With HSE06, we obtain for Au on the Cu site (Au(Cu)) (next to 3 Ca and 6 Mg) in trigonal CuMgCa (P31m) (1 in every 18 substituted) an electronic density of states near the Fermi level (within about 0.4 eV) of 0.495 states/eV per atom. With MS-B86bl, we obtain for cubic V4ZrHf (F-43m) an electronic density of states near the Fermi level (within about 0.4 eV) of 1.975 states/eV per atom. Calculations on hexagonal Zr2Hf (P6/mmm) with PBEsol yield an electronic density of states near the Fermi level (within about 0.4 eV) of 0.898 states/eV per atom. Calculations on Hf4Zr3C7 (R3m) with MGGAC yield an electronic density of states near the Fermi level (within about 0.4 eV) of 0.121 states/eV per atom. Calculations on Si on the Ge site (Si(Ge)) in trigonal Al6FeGe2 (P31m) (1 in every 12 substituted) with r2SCAN (remark: doubtful: the cells may differ in a second way, such as a distortion that only some of them made, so their differences needn't come from the stated change) yield an electronic density of states near the Fermi level (within about 0.4 eV) of 0.260 states/eV per atom. Calculations on Zr substituting for Ti (8-fold site) in Ti5Ge3O (P63/mcm) (1 in 20) with LDA yield an electronic density of states near the Fermi level (within about 0.4 eV) of 0.595 states/eV per atom. With PBEsol, we obtain for Sb on the Ge site (Sb(Ge)) in hexagonal Zr5Ge3 (P63/mcm) (1 in every 12 substituted) an electronic density of states near the Fermi level (within about 0.4 eV) of 0.565 states/eV per atom. With BEEF-vdW, we obtain for Lu on the Sr site (Lu(Sr)) in hexagonal CuSrSb (P63/mmc) (dopant: Lu, 12.5%) an electronic density of states near the Fermi level (within about 0.4 eV) of 0.354 states/eV per atom.